Simulation summary

Crystal	Case	Functional	Remark	Adsorption energy difference from the bare surface (positive if weaker) [eV]
CHOH adsorbed on the Ru(0001) surface with 1.3 preadsorbed Cp ligands per nm²	1.59 nm² cell	rev-vdW-DF2	this method missed its lab check on clean surfaces; an adsorbed state may be short-lived; the clean surface's cell may differ in width	0.01
Mo((CH3)3CN)2Cl2 adsorbed on Mo(110) precovered with 5.7 CH3 per nm²	1.75 nm² cell	RPBE//rev-vdW-DF2	the same calculation in rev-vdW-DF2 missed its lab check on clean surfaces; a ligand has nearly left the adsorbed molecule; an adsorbed state may be short-lived; it may split as it lands	3.76